{"compound": "SiC", "space_group": "#186", "system": "C knock-on, 4H polytype, on one of the polytype's inequivalent sites, bonded to 4 Si, 192-atom cell at 0 K, kicked about 3° off [10-10], 59° from pointing at a bonded neighbour, on a line that passes 0.7 Å from the Si atom 3.5 Å ahead, one trajectory after a recoil of 32.6 eV", "method": "r²SCAN molecular dynamics", "distance between the recoiling atom and its original site 24.41 fs into the recoil [Å]": 3.41, "distance between the recoiling atom and its original site 36.66 fs into the recoil [Å]": 4.34, "distance between the recoiling atom and its original site 53.38 fs into the recoil [Å]": 4.45, "distance between the recoiling atom and its original site 82.24 fs into the recoil [Å]": 5.49, "distance between the recoiling atom and its original site 120.58 fs into the recoil [Å]": 5.97, "distance between the recoiling atom and its original site 181.03 fs into the recoil [Å]": 5.72}
{"compound": "clean (110) surface of molybdenum", "system": "surface Mo atom (bonded to 10 Mo, and to C of the adsorbate; level with the adsorbate-free surface's top heavy atom; one of 3 alike) beside intact adsorbed CH3, coverage 0.89 per nm²", "method": "r²SCAN ΔSCF on r²SCAN+rVV10 geometries", "Mo 3d5/2 core-level binding energy relative to EF (calibrated against one experimental peak) [eV]": 227.76, "Mo 3d5/2 relative binding energy (substrate line set to zero) [eV]": -0.13, "initial-state Mo 3d5/2 chemical shift referenced to the substrate signal [eV]": 0.01, "final-state contribution to the Mo 3d5/2 core-level shift relative to the substrate peak [eV]": -0.14}
{"compound": "SiH3Cl adsorbed on Co/Si-terminated CoSi(100) precovered with 3.4 CH2CHCH2 per nm²", "system": "1.17 nm² cell", "method": "RPBE//rev-vdW-DF2", "remark": "the same calculation in rev-vdW-DF2 missed its lab check on clean surfaces; the layer rearranges into a higher form than its reference, and a lower one may exist; it may split as it lands", "energy of adsorption (negative = exothermic) [eV]": 0.52, "weakening of adsorption relative to the clean surface (positive if weaker) [eV]": 1.25}
{"compound": "amorphous 1:4:1 indium-gallium-zinc oxide", "system": "O atom (bonded to 3 Ga; 2.32 Å from the defect) at interstitial H (charge -1; as H on metal; nearest metals Ga at 1.6 Å, Ga at 1.8 Å, Zn at 2.8 Å, Ga at 3.1 Å and In at 3.2 Å)", "method": "r2SCAN meta-GGA", "remark": "such values missed their lab check; a learned potential made the glass; usually not the lowest form at this charge", "¹⁷O C_Q [MHz]": 5.95, "asymmetry parameter η of the electric field gradient tensor": 0.16}
{"compound": "amorphous Hf2Si2O5N2", "system": "reaction Si-O + HBr → Si-Br + H-O of one molecule with one Si-O bond, at the bond with the lowest transition state found", "method": "r²SCAN on r²SCAN+rVV10 geometries", "remark": "barely checked against measurements; a learned potential made the glass; probably about 0.2 eV too low, to judge by coupled cluster on molecules; the search is unsure in glasses with a metal; the molecule may have easier ways to react; the attacked bond doesn't fully break; includes the molecule's move from another atom, where it may react more easily", "E_act with respect to the molecule's most favorable state next to the bond [eV]": 0.42}
{"compound": "amorphous In-Zn mixed oxide with a molar In-to-Zn ratio of 5:1", "system": "O atom (bonded to 4 In; 3.68 Å from the defect) at interstitial H (charge -1; as a hydroxyl; nearest metals Zn at 2.4 Å, Zn at 2.4 Å, Zn at 2.5 Å, In at 2.5 Å and In at 3.1 Å)", "method": "r2SCAN meta-GGA", "remark": "not checked against measurements; a learned potential made the glass; metals trap two of the electrons, and in HSE06 such forms are almost never as stable as charge +1; includes a lasting rearrangement of the glass; without the cell's charged background, about 0.2 eV higher per unit of positive charge; with the core hole its sign may differ", "initial-state ΔBE(O 1s) vs. the O mean in the defect-free film [eV]": -0.57, "initial-state O 1s core-level binding energy shift relative to the same atom in the defect-free structure [eV]": -0.54}
{"compound": "clean AlN(10-10) surface with an adsorbed Mg_2 cluster", "system": "lowest form found, unreacted with the surface", "method": "HSE06+D3(BJ)//r²SCAN+rVV10", "remark": "the same calculation in r2SCAN+rVV10 missed its lab check; the program warned about an electronic state", "island binding energy per atom with respect to well-separated adatoms (> 0 if bound) [eV]": -0.02, "detachment energy of one atom to an isolated adatom [eV]": -0.03, "binding energy per atom relative to free atoms (positive = bound) [eV]": 1.54}
{"compound": "aqueous conversion of [Mn(C2H7O7P2)(H2O)4]⁺ (octahedral, sextet, ligand bound by 2 phosphoryl O, protonated at alcohol O and phosphoryl O ×3) to [Mn(C2H7O7P2)(H2O)3]⁺ (octahedral, sextet, ligand bound by 1 alcohol OH and 2 phosphoryl O, protonated at coordinated alcohol O and phosphoryl O ×3)", "system": "balanced by liquid water; ligand, in any protonation state: 1-hydroxyethane-1,1-diphosphonate", "method": "PBE0-D3(BJ)/SMD//B3LYP-D4 with no outer waters", "remark": "not checked against measurements", "standard ΔG at 25 °C [kJ mol⁻¹]": 6.7}
{"compound": "diffusion of the Si self-interstitial along the coincidence interface of B20 CoSi(001) with Ti-terminated TiN(111)", "system": "matched at 6:15 surface cells, rotated by 0°, TiN strained by 1.5% and -2.4%", "method": "GGA-PBEsol", "remark": "the same calculation in r2SCAN missed its lab check; an idealized interface; not relaxed in its magnetic state; the defect's lowest form includes an antisite, and might come apart; the interface was relaxed in a higher electronic state", "lowest activation energy for migration along the boundary minus that in the bulk [eV]": 0.97}
{"compound": "OH-terminated α-cristobalite SiO2(101) with 4.9 OH nm⁻² as single silanols", "system": "reaction In-O-H* + TiCl4 → In-O-TiCl3* + HCl (next cycle's ligand exchange; following O-H* + InMe3 → O-InMe2* + CH4 and then O-InMe2* + H2O → O-InMe(OH)* + CH4 and then O-InMe(OH)* + H2O → O-In(OH)2* + CH4; the grafted In is bonded to one O and one OH of the surface), 1.63 nm² cell", "method": "HSE06-D3(BJ)//r²SCAN+rVV10", "remark": "not checked against measurements; other bonds change too; the starting surface has a lower form", "overall reaction energy ΔE (isolated reactants → isolated products) [eV]": -0.56, "E(adsorbed products before desorption) − E(separated reactants) [eV]": -0.91, "gaseous product desorption energy [eV]": 0.35}
{"compound": "Cl adsorbed on clean Rh(100), coverage 10.5 nm⁻²", "system": "reaction Cl(g) → Cl(surface), 1.15 nm² cell", "method": "RPBE//r²SCAN+rVV10", "remark": "r2SCAN+rVV10 missed its lab check; r2SCAN+rVV10's magnetism here may be an artefact", "mean reaction energy between zero coverage and this coverage [eV]": -2.43}
{"compound": "interstitial O near the interface of SiO2 on 4H-SiC(11-20)", "system": "7.4 Å into the 4H-SiC from interface 2, bonded to 1 C + 1 Si at charge 0, bonded to 4 Si at charge -2", "method": "HISS", "remark": "one site in one model; shallow levels aren't counted", "equilibrium defect charge at EF − EV = 0, referenced to the 4H-SiC valence band [e]": 0.00, "equilibrium defect charge with EF aligned to the bottom of the conduction band of 4H-SiC [e]": -2}
{"compound": "diamond cubic Si", "space_group": "Fd-3m", "system": "S on Si's site next to interstitial C, in its lowest form at each charge", "method": "DD-r²SCAN", "relaxation volume in charge state +1 with the Fermi level at the valence band maximum [Å3]": 6.3, "relaxation volume for q = +1, EF at the CBM [Å3]": 3.6, "(dE_f/dε_∥)_min over orientations, (001) biaxial strain, tension positive, q = +1, EF = E_VBM [meV/%]": -141, "maximum dE_f/dε over defect orientations for biaxial tensile strain in the (001) plane, q = +1, EF at the VBM [meV/%]": 133, "lowest slope of formation energy vs. tensile strain among defect orientations, uniaxial stress along [110], charge +1, Fermi level at the valence band maximum [meV/%]": -77, "formation energy change per unit tensile strain under [110] uniaxial stress, highest value over orientations, q = +1, EF at the valence band maximum [meV/%]": 88}
{"compound": "substitutional Zn on the Ta site in amorphous Cu50Ta50", "system": "mean over sites", "method": "PBEsol on r²SCAN geometries", "remark": "not checked against measurements; a learned potential made the glass; only 2 sites gave a value", "substitutional defect formation energy (bulk Zn and bulk Ta reservoirs) [eV]": 0.26}
{"compound": "amorphous 1:3:6 indium-gallium-zinc oxide", "system": "Zn atom (neighbours O at 1.90, 1.96, 2.03 and 2.06 Å; nearest metal Ga at 2.75 Å; 2.36 Å from the defect) at interstitial H (charge +1; as a hydroxyl; nearest metals Zn at 2.4 Å, Zn at 2.4 Å, Zn at 2.6 Å, Ga at 2.8 Å and Zn at 2.8 Å)", "method": "LAK on r²SCAN geometries", "remark": "such values missed their lab check; a learned potential made the glass; includes a lasting rearrangement of the glass; the sign means little, as η is near 1", "⁶⁷Zn quadrupole coupling C_Q (eQV_zz/h) [MHz]": 23.8, "asymmetry parameter η of the electric field gradient tensor": 0.92}
{"compound": "fluorinated monoclinic ZrO2(-111), with 18.0 F per nm²", "system": "reaction Zr(hfac)2* + 2 F* → Zr vacancy + ZrF2(hfac)2(g) at a top Zr atom (originally bonded to 6 F; already out on the surface, 6.4 Å from its lattice site), in a rebuilt form of the surface, 1.33 nm² cell", "method": "r²SCAN+rVV10", "remark": "not checked against measurements; crowded by its periodic images; the last uptake includes an O atom's return to its site; the surface has many rebuilt forms, and lower ones may exist; the surface is metastable, as it has a lower form", "ΔE_des of the etch product [eV]": 3.44}
{"compound": "C segregated to the coincidence interface between Ru(0001) and TiN(001)", "system": "most stable interstitial site, one solute atom per 1.01 nm², matched at 16:11 surface cells, rotated by 4.3°, TiN strained by 3.1% and -0.2%", "method": "r2SCAN meta-GGA", "remark": "not checked against measurements; an idealized interface, with no sites tried inside the TiN", "E_seg vs. interstitial solute in bulk Ru (E_seg < 0: segregation favored) [eV]": -1.04}
{"compound": "diffusion of Ge along the coincidence interface between Ir(111) and Ti-terminated TiN(111)", "system": "matched at 16:13 surface cells, rotated by 13.9°, TiN strained by 0.8% and 0.8%", "method": "GGA-PBEsol", "remark": "the same calculation in r2SCAN missed its lab check; an idealized interface", "E(substitutional Ge) − E(most stable Ge state there) [eV]": 0.00}
{"compound": "SiH2(NEt2)2 adsorbed on bare Ta(110)", "system": "coverage 0.81 per nm², reacted: split into SiC8H21N2 (on Ta) and H (on Ta), 1 Si-H bond opened", "method": "vdW-DF2", "remark": "the same calculation in r2SCAN+rVV10 missed its lab check; other products may be lower", "E_ads for reactive adsorption from the gas phase (negative if exothermic) [eV]": -2.16}
{"compound": "metal-insulator-metal stack (amorphous SiO2, Mo(110) electrodes, O excess of 1.8 atoms/nm²)", "system": "O atom (bonded to 2 Si at 1.65 Å with an angle of 123°; 2.9 Å from the defect's centre; 3.3 Å into the amorphous SiO2 from the electrode's outer plane) at C on O's site (1.4 Å outside the electrode's outer plane) in a stack", "method": "LAK ΔSCF on r²SCAN geometries", "remark": "atoms' shifts narrowly missed their lab check; one small model of the interface; the stack has a lower, rebuilt form", "XPS binding-energy shift of O 1s from the same atom's defect-free value [eV]": -0.55}
{"compound": "Si3N4/GaN system (polar GaN orientations)", "system": "N atom (bonded to 1 N at 1.61 Å and 3 Si at 1.74 to 1.99 Å; 1.6 Å from the defect's centre; 4.7 Å into the amorphous Si3N4 from the interface at the Ga face (0001) of GaN) at an N dangling bond (backed by two Si) (charge +1; 3.6 Å into the amorphous Si3N4 from the interface at the Ga face (0001) of GaN) in a stack", "method": "HSE06 ΔSCF", "remark": "atoms' shifts narrowly missed their lab check; one small model of the interface; includes this model's interface dipole", "N 1s XPS chemical shift relative to the average binding energy inside defect-free GaN [eV]": 2.98}
{"compound": "initial complex of IrCl(CO)3 with Al(C2H5)3 on the gas-phase ligand-exchange pathway to Ir(C2H5)(CO)3 + Al(C2H5)2Cl", "system": "singlet", "method": "ωB97M-V//ωB97X-D3(BJ)", "remark": "not checked against measurements", "H − H(separated reactants) at 298 K [kJ mol⁻¹]": -63.3}
{"compound": "Ag/ZrN(100) (single adatom, bare surface)", "method": "transition-state theory on RPBE with r²SCAN+rVV10's prefactor", "remark": "the same calculation in r2SCAN+rVV10 missed its lab check on barriers; the program warned about an electronic state; only a scale, as the barrier is under 3 kT", "jump rate per path along the easiest diffusion direction at 25 °C [s⁻¹]": 8.1e+11, "jump rate per path along the easiest diffusion direction at 100 °C [s⁻¹]": 9.2e+11, "jump rate per path along the easiest diffusion direction at 250 °C [s⁻¹]": 1.1e+12, "jump rate per path along the easiest diffusion direction at 400 °C [s⁻¹]": 1.1e+12}
{"compound": "BN", "space_group": "F-43m", "system": "Cu on B's site, charge +1, spin 3/2, about Td symmetry, nucleus: B with 4 N at 1.54 to 1.57 Å, 2.61 Å from the atom with the most spin, mean of 12 alike", "method": "r²SCAN on HSE06 geometries", "remark": "the sign means little, as η is near 1", "e²qQ/h for ¹¹B [MHz]": -0.25}
{"compound": "the reaction CH2CHCH2* + O* → CH2CCH2* + OH* on Pt(111)", "method": "harmonic transition-state theory on RPBE//rev-vdW-DF2", "common logarithm of the rate constant of the forward reaction in s⁻¹ per site, at 200 °C and unit coverages": -2.7, "common logarithm of the rate constant of the forward reaction in s⁻¹ per site, at 300 °C and unit coverages": 0.1, "common logarithm of the rate constant of the forward reaction in s⁻¹ per site, at 400 °C and unit coverages": 2.1, "common logarithm of the rate constant of the back reaction in s⁻¹ per site, at 300 °C and unit coverages": 1.3}
{"compound": "alpha-Al2O3", "system": "H_i–Zn_Al center, net spin 2 μB at charge +2 and 1 μB at charge +1", "method": "HISS", "remark": "it has rearranged away from the named sites; this method missed its lab check", "(+/2+) level relative to the valence band maximum [eV]": 0.92, "(+/2+) level's depth below the conduction band minimum [eV]": 8.52}
{"compound": "gas-phase dissociative ionization e⁻ + Si(OH)2(OEt)2 → Si(OH)(OEt)2⁺ + OH + 2 e⁻", "method": "CCSD(T)//ωB97X-D3(BJ)", "remark": "not checked against measurements", "reaction threshold energy from thermochemistry at 0 K [eV]": 11.98}
{"compound": "C-type Y2O3", "system": "H_i–Si_Y center, charge 0, on the Y site with 6 O at 2.28 Å, atom: O with 1 Si at 1.68 Å and 3 Y at 2.40 to 2.55 Å, 1.7 Å from the defect", "method": "r2SCAN meta-GGA", "net Bader charge on O in the ground state [e]": -1.59, "Δq_Bader(O) relative to the pristine bulk [e]": -0.12}
{"compound": "the gas-phase abstraction Ru(CH2CHCHCH2)(PhEt) + F → Ru(cyclo[C(CHCH3)CHCHCHCHCH])(CH2CHCHCH2) + HF", "system": "PhEt: ethylbenzene", "method": "transition-state theory with Eckart tunneling on PBE0-D3(BJ)//ωB97X-D3(BJ)", "remark": "not checked against measurements; in ωB97M-V at 300 °C it's limited by collisions, so only an upper bound; overstated, as the saddle lies below the reactants", "log10 of the high-pressure-limit rate constant (cm³ molecule⁻¹ s⁻¹) at 100 °C": -9.3, "log10 of the high-pressure-limit rate constant (cm³ molecule⁻¹ s⁻¹) at 200 °C": -9.2, "log10 of the high-pressure-limit rate constant (cm³ molecule⁻¹ s⁻¹) at 300 °C": -9.2, "log10 of the high-pressure-limit rate constant (cm³ molecule⁻¹ s⁻¹) at 400 °C": -9.2}
{"compound": "amorphous 4:1:1 indium-gallium-zinc oxide", "system": "O atom (bonded to 1 In, 1 Ga and 2 Zn at 1.90 to 2.16 Å), defect-free, quenched sample 6", "method": "r²SCAN with semicore states", "remark": "such values missed their lab check; a learned potential made the glass", "¹⁷O C_Q [MHz]": -3.15}
{"compound": "monoclinic ZrO2", "space_group": "P21/c", "system": "N on O's site next to Sr on Zr's site, charge +2, spin 1/2, on the O site with 3 Zr at a mean 2.09 Å, about C1 symmetry, nucleus: Sr with 7 O at 2.28 to 3.05 Å, part of the defect, 3.39 Å from the atom with the most spin", "method": "HSE06 hybrid DFT", "remark": "the isotropic part lacks core polarization", "⁸⁷Sr hyperfine principal value A1 (ordered by increasing magnitude) [MHz]": -0.18, "strontium-87 hyperfine tensor eigenvalue with the middle absolute value [MHz]": -0.19, "principal HFCC A(⁸⁷Sr), greatest in magnitude [MHz]": -0.65}
{"compound": "SiH2I2 + GeH2 → GeH2ISiH2I (insertion, gas phase)", "method": "ωB97X-D3(BJ)", "length of the first reactant's silicon–iodine bond undergoing reaction [Å]": 2.41, "Mayer bond order of the reacting Si-I bond in the first reactant": 1.18, "net charge on the Si atom in reactant 1 by Hirshfeld partitioning [e]": 0.24}